A sheet of CoCl2 was studied in PBEsol, where its largest spin moment on one atom equals 2.467 μB.

Within PBEsol, a sheet of HfTe2 (at the lattice parameters of VTe2) is found to have a work function of 4.4 eV.

Within PBE, ilmenite-type MnNiO3 (R-3) (remark: not the ground state) is found to have a largest spin moment on one atom of 2.902 μB. In the lab, it shows an ordered moment of 2.2 μB (for Mn, neutron diffraction).

Within PET-OMat-S (machine-learned potential), Si2CGe (P3m1) is found to have a volume of 15 Å³ per atom.

Within rev-vdW-DF2, a sheet of CdPbO2 (-1% biaxial strain in its plane) is found to have a theoretical smallest direct gap of 2.491 eV.

Within PBEsol, 2H-BaMnO3 (P63/mmc) (biaxial ε∥ = -0.75%, (0001) plane) is found to have a strain normal to the (0001) plane of 0.149 %.

A sheet of GaSe (-1.5% in-plane uniaxial strain perpendicular to the shortest lattice vector) was studied in r²SCAN+D3(BJ)-ATM, where its energy relative to the unstrained cell equals 1.706 meV/atom and its uniaxial stress, positive in tension equals -1.202 N/m.

Within optB88-vdW, CoNiSi4 (R-3m) ([11-20] axis strained by +1.5%, remaining dimensions unchanged) is found to have a density of states at the Fermi level of 0.213 states/eV per atom.

Ba2SrWO6 (R-3) was studied in PBEsol, where its volume equals 16 Å³ per atom.

YAu2 (I4/mmm) was studied in PBEsol, where its density of states within about 0.2 eV of the Fermi level equals 0.361 states/eV per atom and its mean Fermi velocity equals 6.449 10⁵ m/s.

ordered AlP0.25As0.75 (R3m) (biaxial ε∥ = -3%, (0001) plane) was studied in PET-MAD-S 1.6 (machine-learned potential), where its volume equals 21 Å³ per atom.

Within SevenNet-0 (machine-learned potential), CdGeN2 (P21/c) is found to have a lowest optical phonon at the zone centre (negative if imaginary) of 61.33 cm⁻¹.

A sheet of HfSSe was studied in PW91, where its lowest optical phonon at the zone centre (negative if imaginary) equals 101.6 cm⁻¹.

CaCo2P2 (I4/mmm) was studied in PBE+D2, where its net magnetic moment equals 0.2 μB per atom.

SnCdSTe (R3m) (at the lattice parameters of SnGeSTe) was studied in LDA (VWN) (remark: doubtful), where its density of states within about 0.2 eV of the Fermi level equals 0.126 states/eV per atom.

Ga5ScN6 (P3m1) was studied in PBE (remark: without LO-TO splitting), where its highest zone-center phonon frequency equals 700 cm⁻¹.

A sheet of Sc2Te3 (+2% uniaxial strain along the shortest lattice vector) was studied in HSE06, where its ionization potential equals 5.8 eV.

rutile SnO2 (P42/mnm) (+1.5% uniaxial strain parallel to [100]) was studied in PBEsol (remark: doubtful), where its lowest optical phonon at the zone centre (negative if imaginary) equals 108.6 cm⁻¹.

Si8C3Ge5 (Cm) (biaxial ε∥ = +1.2%, (001) plane) was studied in PBEsol, where its longest distance from C to its first shell of neighbours equals 2.131 Å and its strain normal to the (001) plane equals -2.825 %.

ordered Hf0.25Ti0.75O2 (Cmmm) (biaxial ε∥ = -1.5%, (010) plane) was studied in PBEsol (remark: doubtful), where its energy relative to the unstrained cell equals 10.41 meV/atom.

RuSi (F-43m) was studied in WC, where its volume equals 18 Å³ per atom.

Within PBE, tetragonal perovskite SrRuO3 (I4/mcm) (+1% uniaxial strain parallel to [110]) is found to have a lattice constant a of 5.583 Å, a lattice constant c of 8.017 Å, a density of 6.291 g/cm³, a mean distance to the nearest neighbour of 2.117 Å, a shortest distance from O to its first shell of neighbours of 1.996 Å and a longest distance from O to its first shell of neighbours of 2.017 Å. In the lab, unstrained SrRuO3 (orthorhombic, Pnma) shows a density of 6.484 g/cm³.

zinc-blende AlP was studied in WC, where its theoretical smallest direct gap equals 2.970 eV. Experimentally, AlP (F-43m) has a smallest direct gap of 3.62 eV (zincblende, 300 K, excitonic gap, photoluminescence).

Within PBE, Ba2CaSn3O9 (P4/mmm) is found to have a mean electron effective mass of 0.15 electron masses.

Within PBE+D3(BJ), moncheite (PtTe2) is found to have an elastic constant C33 of 81.09 GPa and an elastic constant C44 of 47.83 GPa.

orthorhombic perovskite KNbO3 (+2% uniaxial strain parallel to [100]) was studied in PBE, where its lowest optical phonon at the zone centre (negative if imaginary) equals -216.6 cm⁻¹ and its mean electronic relative permittivity equals 5.356. In the lab, unstrained KNbO3 (Amm2) shows an electronic permittivity of 4.5 (single crystal, at 1060 nm, square of refractive index at 1.06 um).

Within revTPSS, Tl3NbSe4 (I-43m) is found to have a volume of 31 Å³ per atom.

Within SevenNet-0 (machine-learned potential), V4AlSe8 (F-43m) is found to have a bulk modulus of 54 GPa.

In2GaSb3 (Cc) (biaxial ε∥ = -1%, (010) plane) was studied in PBE, where its volume equals 34 Å³ per atom.

InAlAsSb (R3m) was studied in LDA (remark: doubtful: it includes the strain energy of another functional's geometry), where its formation energy equals -0.1 eV per atom.

Within optB88-vdW, Ba2TiMoO6 (Fm-3m) is found to have a formation energy of -3.3 eV per atom.

Within PBE, CSi3 (R3m) is found to have a density of states at the Fermi level of 0.171 states/eV per atom and a mean Fermi velocity of 6.773 10⁵ m/s.